Computed values

a-InGaZnO4 (low density, 5.24 g/cc), In atom (bonded to 4 O; 2.85 Å from the defect) at interstitial H (charge -1; as a hydroxyl; nearest metals Zn at 2.5 Å, In at 2.7 Å, In at 2.9 Å, Zn at 3.0 Å and In at 3.4 Å) by r2SCAN (remark: not checked against measurements; a learned potential made the glass; the structure isn't a minimum in HSE06; it may ionize in a larger cell; metals trap two of the electrons, and in HSE06 such forms are almost never as stable as charge +1; without the cell's charged background, about 0.2 eV higher per unit of positive charge; with the core hole its sign may differ) -> initial-state In 1s binding-energy shift (relative to its element's mean in the defect-free film) 0.10 eV, initial-state In 1s binding-energy shift (relative to the same atom without the defect) -0.08 eV
(101) face of alpha-cristobalite SiO2 carrying 4.9 hydroxyls per square nanometre as single silanols, F atom (bonded to P; one of 5 alike) of intact adsorbed PF5, coverage 0.61 × 10¹⁴ cm⁻² by r²SCAN ΔSCF on r²SCAN+rVV10 geometries (remark: not checked against measurements; at best metastable, as a reacted form is lower) -> core-level F 1s binding-energy shift (relative to F bonded to P in gaseous PF5, 1.54 Å from its heavy neighbour) -2.19 eV, initial-state part of the F 1s shift (relative to F bonded to P in gaseous PF5, 1.54 Å from its heavy neighbour) -1.60 eV, final-state (screening) part of the F 1s shift (relative to F bonded to P in gaseous PF5, 1.54 Å from its heavy neighbour) -0.59 eV